First-principles data

r²SCAN run on B4 Mn1 W2 (Immm, No. 71) finished: magnetic moment = 0.00 μB per atom
r²SCAN run on C1 Ca3 Te1 (P-1, No. 2) finished: magnetic moment = 0.00 μB per atom
r²SCAN run on ZnGeF4 (P21/c) finished: magnetic moment = 0.00 μB per atom
r²SCAN run on In2 O5 W2 (Immm, No. 71) finished: magnetic moment = 0.00 μB per atom
r²SCAN+rVV10 run on Bi2 S6 Sn1 Zr1 (Cm, No. 8) finished: magnetic moment = 0.00 μB per atom
r²SCAN+rVV10 run on Sc4Ru2CdZn (P4/mmm) finished: magnetic moment = 0.00 μB per atom
r²SCAN run on IrSiO4 (Cmmm) finished: magnetic moment = 0.00 μB per atom
r²SCAN+U run on palladium(IV) oxide (PdO2) (Pbcn, No. 60) finished: magnetic moment = 0.00 μB per atom
r²SCAN+rVV10 run on MgIrAs2Se6 (Pca21) finished: magnetic moment = 0.00 μB per atom
r²SCAN+rVV10 run on La2 Mg1 Pt1 Se5 (P21, No. 4) finished: magnetic moment = 0.00 μB per atom
r²SCAN run on ordered MnSn0.5Ge0.5 (P6/mmm, No. 191) finished: magnetic moment = 1.22 μB per atom
r²SCAN run on Ga2 N3 Re1 (Cmc21, No. 36) finished: magnetic moment = 0.00 μB per atom
r²SCAN+rVV10 run on SrAu4S3 (P21/m) finished: magnetic moment = 0.00 μB per atom
r²SCAN run on O4 Zn2 Zr1 (Pnnm, No. 58) finished: magnetic moment = 0.00 μB per atom
r²SCAN run on Mo2 N4 Zn3 (R-3m, No. 166) finished: magnetic moment = 0.00 μB per atom
r²SCAN run on Au2 Hf1 O5 (P-1, No. 2) finished: magnetic moment = 0.00 μB per atom
r²SCAN run on BaZn4O5 (P21) finished: magnetic moment = 0.00 μB per atom
r²SCAN run on lithium rhenate(VII) (LiReO4) (P1, No. 1) finished: magnetic moment = 0.00 μB per atom
r²SCAN run on Ba3 Hf1 O5 (Aem2, No. 39) finished: magnetic moment = 0.00 μB per atom
r²SCAN run on NiAs-type magnesium telluride finished: magnetic moment = 0.00 μB per atom
r²SCAN+rVV10 run on Ag1 Al1 Te4 Zn2 (I-42m, No. 121) finished: magnetic moment = 0.00 μB per atom
r²SCAN run on As2 Mn2 Zn1 (Ibam, No. 72) finished: magnetic moment = 0.00 μB per atom
GGA-PBEsol run on Ti2CrPt (Fm-3m) finished: magnetic moment = 0.00 μB per atom
r²SCAN+rVV10 run on N1 Pm3 Tl1 (Pm-3m, No. 221) (remark: 4f moments left out) finished: magnetic moment = 0.00 μB per atom